First-principles data

When Ti2V3Mo2 in C2/m, #12 is calculated with HSE06, the calculated bandgap is 0.0 eV.